Computed values

Within r²SCAN-D4//ωB97X-D3(BJ), SiCl4 + H2O → SiCl3OH + HCl (gas-phase protonolysis) is found to have a ΔH_rxn at 298 K of -22.3 kJ/mol. Within rev-vdW-DF2//PBE0-D3(BJ), the gas-phase reaction CHCCHCCCHCHO → CHCCHCCCH + HCO (remark: not checked against measurements) is found to have an enthalpy of reaction at 298 K of 337.4 kJ/mol. Within CCSD(T)//PBE0-D3(BJ), the gas-phase reaction B(OEt)3 → B(OH)(OEt)2 + C2H4 (remark: not checked against measurements) is found to have an enthalpy of reaction at 298 K of 53.8 kJ/mol. Within ωB97M-V//ωB97X-D3(BJ), the gas-phase protolysis SiHCl3 + N2H4 → SiCl3NHNH2 + H2 is found to have a ΔH_rxn at 298 K of -65.5 kJ/mol, a Gibbs free energy of reaction at 100 °C and 1 bar of -52.3 kJ/mol, a Gibbs free energy of reaction at 200 °C and 1 bar of -48.9 kJ/mol, a Gibbs free energy of reaction at 300 °C and 1 bar of -45.9 kJ/mol and a Gibbs free energy of reaction at 400 °C and 1 bar of -43.2 kJ/mol. Within optB88-vdW//PBE0-D3(BJ), the gas-phase reaction Ni(CH2CHCH2)2 → Ni + CH2CHCH2CH2CHCH2 (remark: not checked against measurements; a ground state's spin is unsure) is found to have an enthalpy of reaction at 298 K of 348.9 kJ/mol. Within PW6B95-D3(BJ)//ωB97X-D3(BJ), the gas-phase reaction CH3C(O)OH + Si(OCH3)(OSiH3)3 → Si(OH)(OSiH3)3 + CH3OC(CH3)O (second reactant: a molecular model of a methoxy group; surface modeled: silica) (remark: not checked against measurements) is found to have a ΔH_rxn at 298 K of -10.9 kJ/mol. Nb(CH3)3Cl2 + SiH4 → Nb(SiH3)(CH3)2Cl2 + CH4 (silylation, gas phase) was studied in CCSD(T)//ωB97X-D3(BJ) (remark: not checked against measurements), where its ΔH_rxn at 298 K equals -20.3 kJ/mol. the gas-phase reaction Mn(EtCp)2 + H2O → Mn(EtCp)(OH) + EtCpH was studied in r²SCAN-D4//PBE0-D3(BJ) (remark: not checked against measurements; the functionals disagree widely; a ground state's spin is unsure), where its enthalpy of reaction at 298 K equals 57.1 kJ/mol. the gas-phase reaction LaMe3 + NH3 → LaMe2(NH2) + CH4 was studied in ωB97M-V//PBE0-D3(BJ) (remark: not checked against measurements), where its enthalpy of reaction at 298 K equals -121.0 kJ/mol, its Gibbs energy change on reaction at 298 K and 1 bar equals -119 kJ/mol, its Gibbs energy change on reaction at 500 K and 1 bar equals -118 kJ/mol and its Gibbs energy change on reaction at 700 K and 1 bar equals -117 kJ/mol. Within r²SCAN-D4//PBE0-D3(BJ), the gas-phase reaction GaMe2(OiPr) → GaMe2(OH) + propene (remark: not checked against measurements) is found to have an enthalpy of reaction at 298 K of 63.1 kJ/mol. Within ωB97M(2)//PBE0-D3(BJ), the gas-phase reaction SiH3(NiPr2) → SiH2 + HNiPr2 (remark: not checked against measurements) is found to have an enthalpy of reaction at 298 K of 263.5 kJ/mol. Within CCSD(T)//ωB97X-D3(BJ), Al(CH3)2Cl + SiH4 → Al(SiH3)(CH3)Cl + CH4 (silylation, gas phase) (remark: not checked against measurements) is found to have a ΔH_rxn at 298 K of 0.8 kJ/mol. the gas-phase reaction cyclo[CH(CH(CH3)2)CH2CH2CH(CH3)CH2CH2] → cyclo[CH(CH3)CH2CH2CH(CHCH3)CH2CH2] + CH3 was studied in CCSD(T)//PBE0-D3(BJ) (remark: not checked against measurements), where its enthalpy of reaction at 298 K equals 358.3 kJ/mol. the gas-phase reaction CoCp2 + SiH(NH2)3 → CoHCp + Si(NH2)3(cyclo[CHCHCHCHCH]) (second reactant: a molecular model of a hydride on nitride; surface modeled: silicon nitride) was studied in ωB97M-V//ωB97X-D3(BJ) (remark: not checked against measurements), where its ΔH_rxn at 298 K equals 133.4 kJ/mol, its Gibbs free energy of reaction at 100 °C and 1 bar equals 117.7 kJ/mol, its Gibbs free energy of reaction at 200 °C and 1 bar equals 113.2 kJ/mol, its Gibbs free energy of reaction at 300 °C and 1 bar equals 108.5 kJ/mol and its Gibbs free energy of reaction at 400 °C and 1 bar equals 103.7 kJ/mol. the gas-phase reaction Al(C2H5)2Cl → AlH(C2H5)Cl + C2H4 was studied in rev-vdW-DF2//PBE0-D3(BJ) (remark: the same calculation in ωB97M-V missed its lab check), where its enthalpy of reaction at 298 K equals 116.9 kJ/mol. the gas-phase reaction H2O + Si(O)(OSiH3)2 → Si(OH)2(OSiH3)2 (second reactant: a molecular model of a silanone, which is an Si=O; surface modeled: silica) was studied in ωB97M-V//ωB97X-D3(BJ) (remark: not checked against measurements), where its ΔH_rxn at 298 K equals -298.3 kJ/mol, its Gibbs free energy of reaction at 100 °C and 1 bar equals -246.4 kJ/mol, its Gibbs free energy of reaction at 200 °C and 1 bar equals -232.7 kJ/mol, its Gibbs free energy of reaction at 300 °C and 1 bar equals -219.2 kJ/mol and its Gibbs free energy of reaction at 400 °C and 1 bar equals -205.9 kJ/mol.